DFT results

[r2SCAN+rVV10] Sr2Ca2As2O in I4/mmm: constant-volume specific heat (Cv, 298 K) = 0.385 J/(g K)
[r2SCAN+rVV10] Cd3Te2Se in Cc: constant-volume specific heat (Cv, 298 K) = 0.217 J/(g K)
[r2SCAN] Al2AsP in I-42d: constant-volume specific heat (Cv, 298 K) = 0.530 J/(g K)
[r2SCAN] CaB4O6F2 in P-1: constant-volume specific heat (Cv, 298 K) = 0.826 J/(g K)